Simulation summary

In experiments on unstrained MgSe (phase not stated), the refractive index is 2.42 (at 589 nm). In experiments on unstrained MgSe (rock salt, Fm-3m), the electronic permittivity is 5.9. DFT (PBEsol) predicts that wurtzite magnesium selenide ((0001) in-plane biaxial strain of +2%) has a frequency of the lowest Γ-point optical mode (negative values denote imaginary frequencies) of 58.23 cm-1, an average ε∞ of 4.778, a directionally averaged long-wavelength refractive index of 2.186 and a birefringence Δn (ne − no) of 0.038.
DFT (PBEsol) gives orthorhombic HfZr2AlC4 (space group Pmmm) a Debye temperature derived from elastic moduli of 592.1 K.
DFT (PBEsol) gives HfMoCu (space group P4/nmm) a density of states within about 0.2 eV of the Fermi energy of 0.453 states/eV per atom, a VRH shear modulus G of 79.42 GPa, a Young's modulus E in the Hill approximation of 207.8 GPa, a stiffness matrix element C11 of 290.5 GPa, a stiffness matrix element C12 of 129.2 GPa and a stiffness matrix element C13 of 124.7 GPa.
MS2 predicts that tetragonal Zn3Al (space group I4/mmm) has a density of states within about 0.2 eV of the Fermi energy of 0.301 states/eV per atom and an average band velocity magnitude at EF of 14.18 10⁵ m/s.
PET-OMat-S+D3(BJ) (machine-learned potential) gives SrCdAsI (space group R-3m) (+2% biaxial strain in the (0001) plane, other dimensions held) an energy relative to the unstrained structure of 5.580 meV per atom and a ⟨σ∥⟩ (tension positive) of 1.332 GPa.
DFT-LDA predicts that rhombohedral ordered Sn1.5Ge1.5Pb (space group R3m) has a density of states within about 0.4 eV of the Fermi energy of 0.106 states/eV per atom.
DFT-LDA gives rhombohedral Ca2Pt3Si (space group R-3m) a density of states within about 0.2 eV of the Fermi energy of 0.468 states/eV per atom.
DFT (PBEsol) predicts that orthorhombic yttrium sulfofluoride (space group Pnma) ((001) in-plane biaxial strain of -1%) has a calculated smallest valence-to-conduction band gap at the same k-point of 3.336 eV.
DFT (PBEsol) predicts that trigonal TaVC (space group P31m) has a frequency of the lowest Γ-point optical mode (negative values denote imaginary frequencies) of 128.6 cm-1, an ab-plane electron-phonon resistivity at 300 K of 36.64 micro-ohm cm, a phonon-limited electrical resistivity ρc at 300 K of 27.93 micro-ohm cm, a λ of 0.255 and a 300 K electron mean free path of 6.056 nm.
PET-OMat-S (machine-learned potential) predicts that hexagonal Hf3ZnAl3Si2 (space group P-62m) has a VRH shear modulus G of 57.21 GPa, a Young's modulus E in the Hill approximation of 149.1 GPa, a stiffness matrix element C11 of 193.1 GPa, a stiffness matrix element C12 of 101.2 GPa, a stiffness matrix element C13 of 87.19 GPa and a stiffness matrix element C33 of 196.8 GPa.
DFT-LDA predicts that orthorhombic BaCa2O3 (space group Immm) has a frequency of the lowest Γ-point optical mode (negative values denote imaginary frequencies) of -124.2 cm-1, an average ε∞ of 4.082 and a directionally averaged long-wavelength refractive index of 2.021.
DFT (PBEsol) gives orthorhombic CuGeNO (space group Pmc21) (remark: doubtful) a hole conductivity effective mass (directional harmonic mean) of 1.096 mₑ.
DFT (r2SCAN) predicts that monoclinic CdY4Se7 (space group Cm) (in the MgY4Se7 lattice) has a static dielectric constant ε0 of 19.8.
DFT-LDA predicts that rhombohedral ZnGeSe2 (space group R3m) has a hole conductivity effective mass (directional harmonic mean) of 0.609 mₑ.
DFT (r2SCAN) gives orthorhombic IrPdO4 (space group Cmmm) ((001) in-plane biaxial strain of +0.75%) a frequency of the lowest Γ-point optical mode (negative values denote imaginary frequencies) of -68.02 cm-1.
PBEsol+DMFT predicts that tetragonal TiIrGeSi (space group P4mm) has a calculated energy gap of 0.00 eV.
DFT (r2SCAN) predicts that tetragonal Rh2PtGa (space group P4/mmm) has a density of states within about 0.2 eV of the Fermi energy of 0.737 states/eV per atom, an average band velocity magnitude at EF of 4.373 10⁵ m/s, a ħω_p (directional average) of 5.719 eV, a bare in-plane plasma frequency ωp,ab of 5.476 eV, a c-axis Drude plasma frequency of 6.175 eV and a mean ρ0 × λ over crystal directions of 8.055 10⁻¹⁶ Ω m².
optB88-vdW gives WSTe (space group R3m) an average volume per atom of 22.0 A^3/atom.
DFT (r2SCAN) predicts that Al4PAs3 (space group R3m) has a frequency of the lowest Γ-point optical mode (negative values denote imaginary frequencies) of 65.18 cm-1, a lattice thermal conductivity at 300 K, averaged over x, y and z of 62.15 W m-1 K-1, a lattice thermal conductivity perpendicular to the c axis at 300 K of 70.11 W m-1 K-1 and a mean κ_lat of the monoisotopic crystal at T = 300 K of 62.15 W m-1 K-1.
TM predicts that YAsO3 (space group R3m) has a hole conductivity effective mass (directional harmonic mean) of 2.284 mₑ.
Stillinger-Weber (force field) gives Hg2ZnTe3 (space group Imm2) (remark: without LO-TO splitting) a highest optical phonon frequency at Γ of 259 cm-1.
r2SCAN0 predicts that hexagonal AgAuI2 (space group P63/mmc) has a calculated energy gap of 3.18 eV.
HSE12 gives tetragonal BaGa3Al4 (space group P4/mmm) a density of states within about 0.2 eV of the Fermi energy of 0.182 states/eV per atom.
DFT (PBEsol) predicts that tetragonal LaAgIn5 (space group P4/mmm) has a bulk modulus K of 60 GPa.